First-principles data

Re on Al's site in PtAl2 (Fm-3m) was studied in RPBE on r²SCAN geometries (remark: not checked against measurements), where its dissolution energy of Re with elemental bulk Re and Al as reference states equals 2.71 eV.

one W interstitial in hydrogenated amorphous silicon carbide, a-SiC:H, at 42% H (in charge state +1, E_F = (E_VBM + E_CBM)/2, averaged over the most favourable site per cell) was studied in DD-PBE0 on r²SCAN geometries (remark: not checked against measurements; the glass is a bond-switching model; an electronic state is unsure), where its dissolution energy with respect to a free W atom equals -3.52 eV.

Ga on Mo's site in Mo2C (Pbcn) was studied in optB86b-vdW on r²SCAN geometries (remark: not checked against measurements), where its dissolution energy of Ga with elemental bulk Ga and Mo as reference states equals 1.82 eV.

Substitutional Au on the Ir site in iridium monosilicide (Pnma, #62) was studied in optB86b-vdW on r²SCAN geometries (remark: not checked against measurements), where its dissolution energy of Au with elemental bulk Au and Ir as reference states equals 0.94 eV.